{"compound": "LaAu2InSn", "space_group": "P4/nmm, no. 129", "method": "r²SCAN", "density [g/cm³]": 10.5}
{"compound": "NaCrTiS4", "space_group": "Cm, no. 8", "method": "r²SCAN", "density [g/cm³]": 2.92}